Calculated properties

Within DFT-PBEsol, RhIr₃ (space group C2/m, no. 12) (+2.25% shear strain between [100] and [010]) is found to have an average DOS within approximately ±0.2 eV of the Fermi level of 0.976 states/eV per atom, an energy difference ΔE with respect to the unstrained lattice of 4.301 meV atom⁻¹ and a σ_shear of 4.364 GPa.